First-principles data

| crystal | space group | case | theory | remark | result |
|---|---|---|---|---|---|
| Cs4RhO4 | I4/m | F on the O site, 1 of 16 replaced | DFT (PBEsol) | not the ground state; doubtful: two programs disagree under PBEsol | net μ_spin per cell 9 μB |
| RhPt3 | I4/mmm | (100) surface, 5.8 Å slab | MACE-MPA-0 (machine-learned potential) | - | surface energy 1.96 J/m2 |